Computed values

Formula & Symmetry & Case & lab value & Theory & Remark & Result \\
\hline
cubic SiH$_{4}$ & No. 217 & pressure: 1 GPa & - & LDA & - & electron effective mass 0.73 m₀ \\
trigonal CsInVCl$_{6}$ & No. 149 & FM configuration & - & PBEsol & - & atomic volume 31.2 Å³ per atom \\
PbBPO5 & P3121 & +1.2% biaxial strain in the (10-10) plane & - & PBEsol & - & computed lowest direct bandgap 4.459 eV \\
monoclinic Si$_{3}$Ge$_{4}$ & No. 12 & pressure: 2 GPa & - & r²SCAN & - & largest Si–ligand distance in the first coordination shell 2.389 Å; volume change -2.271 % \\
PdPtGe & P63mc & - & - & TM & - & near-Fermi-level density of states (DOS, window half-width ≈ 0.2 eV) 0.333 states/eV per atom \\
cubic Ru & No. 225 & - & Ru (A3, P63/mmc): Debye temperature 580 K; Ru (P63/mmc): longitudinal speed of sound 6530 m/s, transverse speed of sound 3668 m/s (polycrystal, 293 K) & EAM (force field) & - & v$_{L}$ (polycrystal) 7.181 km/s; polycrystalline transverse sound velocity 4.221 km/s; Debye temperature derived from elastic moduli 573.6 K \\
tetragonal BaCuAg$_{2}$In & No. 107 & uniaxial strain ε = +1.5% along [001] & - & r²SCAN & - & near-Fermi-level density of states (DOS, window half-width ≈ 0.2 eV) 0.480 states/eV per atom; energy relative to the unstrained structure 0.688 meV atom⁻¹; uniaxial stress σ (positive in tension) 0.519 GPa \\
monoclinic C$_{6}$H$_{4}$S$_{4}$ & No. 14 & pressure: 4.5 GPa & - & r2SCAN+rVV10 & - & orientationally averaged effective hole mass (harmonic average) 1.448 m₀ \\
NaCl-type KH & - & - & - & GW (G0W0 from PBE) & - & computed bandgap 6.09 eV \\
rhombohedral Fe$_{6}$Co & No. 166 & pressure: 3 GPa & - & PBEsol+DMFT & - & largest screened d-shell local moment in the paramagnetic phase 1.837 μ_B; highest instantaneous on-site magnetic moment of the d electrons 2.365 μ_B \\
rhombohedral In$_{3}$Al$_{2}$As$_{2}$Sb$_{3}$ & No. 160 & - & - & PET-OMAD-S (machine-learned potential) & - & Debye temperature derived from elastic moduli 228.3 K \\
NiAl2 & Fm-3m & - & - & LDA (VWN) & - & computed bandgap 0.00 eV \\
orthorhombic Sc$_{2}$AsSe & No. 59 & - & - & HSE06 & - & Debye temperature derived from elastic moduli 417.8 K \\
NbPt2Se5Te & P3m1 & - & - & rVV10 & - & E$_{f}$ -0.41 eV/atom \\
La2Ni4AlSi3 & P-4m2 & - & - & vdW-DF-cx & - & E$_{f}$ -0.75 eV/atom \\
orthorhombic Pb$_{3}$Mg$_{2}$Se$_{2}$Te$_{3}$ & No. 71 & - & - & PBEsol & - & atomic volume 28.6 Å³ per atom \\
Bi2Si2O7 & C2/m & - & - & MACE-MPA-0 (machine-learned potential) & - & E$_{f}$ -2.28 eV/atom \\
urea (CH$_{4}$N$_{2}$O) & No. 113 & - & - & LDA & - & electron effective mass 0.79 m₀ \\
VCoFe6Pt2Ni6 & Cm & - & - & PBEsol & doubtful & V-site bond length averaged over the 12 nearest neighbours 2.537 Å \\
Ba2HfBiO6 & P-1 & - & - & MACE-MPA-0 (machine-learned potential) & doubtful & atomic volume 16.0 Å³ per atom \\
Sn$_{4}$Se$_{3}$Te & - & 2D sheet, in the unit cell of Ge$_{4}$Se$_{3}$Te & - & LDA & doubtful: the cells may differ in a second way, such as a distortion that only some of them made, so their differences needn't come from the stated change & CBM depth below vacuum 3.72 eV \\
monoclinic C$_{4}$F$_{12}$O$_{5}$Sb$_{2}$ & No. 15 & pressure: 3 GPa & - & r2SCAN+D3(BJ) & - & largest C–ligand distance in the first coordination shell 1.340 Å; volume change -14.91 % \\
orthorhombic Pt$_{2}$CuAl & No. 65 & - & - & HSE06 & - & v$_{L}$ (polycrystal) 4.685 km/s; polycrystalline transverse sound velocity 2.390 km/s; Debye temperature derived from elastic moduli 332.2 K \\
trigonal ZrTa$_{2}$SiC$_{4}$ & No. 156 & - & - & r²SCAN & - & atomic volume 13.6 Å³ per atom \\